Calculated properties

As measured, Fe2Mo3O12 (monoclinic, P21/c) has an ordered moment of 4.34 μB (for Fe, 2 K, average over the Fe sites, powder neutron diffraction). Within r²SCAN+U, Fe2Mo3O12 [#148] is found to have a largest atomic magnetic moment of 4.03 μ_B, a magnetisation μ0M of 0.00 T and an E(lowest non-FM order) − E(FM) of -7 meV per magnetic atom.
Na3MoO5 [#129] was studied in r²SCAN+U (remark: the magnetic order is undecided), where its largest atomic magnetic moment equals 0.87 μ_B, its magnetisation μ0M equals 0.09 T and its E(lowest non-FM order) − E(FM) equals 0.0 meV per magnetic atom.
FeNi15Cu4 [#11] was studied in r2SCAN (remark: the magnetic order is undecided), where its largest atomic magnetic moment equals 3.13 μ_B, its magnetisation μ0M equals 0.73 T, its modulus of the electron spin polarization P(EF) equals 69 % and its E(lowest non-FM order) − E(FM) equals 1 meV per magnetic atom.
Sc2Co3Ga [P63/mmc] was studied in r2SCAN, where its largest atomic magnetic moment equals 1.67 μ_B, its magnetisation μ0M equals 0.50 T, its modulus of the electron spin polarization P(EF) equals 61 % and its E(lowest non-FM order) − E(FM) equals 8 meV per magnetic atom.
Within r²SCAN+rVV10, CoNi2Bi2S2 [#12] is found to have a largest atomic magnetic moment of 0.73 μ_B, a magnetisation μ0M of 0.00 T, a modulus of the electron spin polarization P(EF) of 0.00 % and an E(lowest non-FM order) − E(FM) of -12 meV per magnetic atom.
Ti4NiBi2 [#140] was studied in r2SCAN, where its largest atomic magnetic moment equals 0.50 μ_B, its magnetisation μ0M equals 0.00 T, its modulus of the electron spin polarization P(EF) equals 0.00 % and its E(lowest non-FM order) − E(FM) equals -13 meV per magnetic atom.
Within r2SCAN, InRhO4 [#14] is found to have a largest atomic magnetic moment of 0.67 μ_B, a magnetisation μ0M of 0.00 T, a modulus of the electron spin polarization P(EF) of 0.00 % and an E(lowest non-FM order) − E(FM) of -15 meV per magnetic atom.
MnNi2In2 [#164] was studied in r2SCAN, where its largest atomic magnetic moment equals 3.92 μ_B, its magnetisation μ0M equals 0.00 T, its modulus of the electron spin polarization P(EF) equals 0.00 % and its E(lowest non-FM order) − E(FM) equals -10 meV per magnetic atom.
KMn5Ge3 [#123] was studied in r2SCAN, where its largest atomic magnetic moment equals 3.79 μ_B, its magnetisation μ0M equals 0.81 T, its modulus of the electron spin polarization P(EF) equals 34 % and its E(lowest non-FM order) − E(FM) equals -87 meV per magnetic atom.
Within r²SCAN+rVV10, BaLa3Ga4 [#59] is found to have a largest atomic magnetic moment of 0.06 μ_B, a magnetisation μ0M of 0.01 T and a modulus of the electron spin polarization P(EF) of 17 %.
Within r2SCAN, BaLa47Ni15C [#8] (remark: the magnetic order is undecided) is found to have a largest atomic magnetic moment of 0.08 μ_B, a magnetisation μ0M of 0.01 T and a modulus of the electron spin polarization P(EF) of 2 %.
Within r²SCAN+rVV10, Tc3Ge2As [#62] (remark: the magnetic order is undecided) is found to have a largest atomic magnetic moment of 0.25 μ_B, a magnetisation μ0M of 0.00 T, a modulus of the electron spin polarization P(EF) of 0.00 % and an E(lowest non-FM order) − E(FM) of -2 meV per magnetic atom.
Within r²SCAN+U, Ba4Cu3O7 [I-43m] is found to have a largest atomic magnetic moment of 0.51 μ_B, a magnetisation μ0M of 0.00 T and an E(lowest non-FM order) − E(FM) of -126.2 meV per magnetic atom.
ordered ZrFeGe0.5Si0.5 [#31] was studied in r2SCAN, where its largest atomic magnetic moment equals 2.48 μ_B, its magnetisation μ0M equals 0.51 T, its modulus of the electron spin polarization P(EF) equals 22 % and its E(lowest non-FM order) − E(FM) equals 32 meV per magnetic atom.
Within r²SCAN+U+rVV10, CuPd(HCO3)(NO3)3 [P21] (remark: the magnetic order is undecided) is found to have a largest atomic magnetic moment of 0.72 μ_B, a magnetisation μ0M of 0.05 T and an E(lowest non-FM order) − E(FM) of 0.0 meV per magnetic atom.
Within r2SCAN, MnFe3As8 [#10] is found to have a largest atomic magnetic moment of 3.04 μ_B, a magnetisation μ0M of 0.00 T, a modulus of the electron spin polarization P(EF) of 0.00 % and an E(lowest non-FM order) − E(FM) of -40 meV per magnetic atom.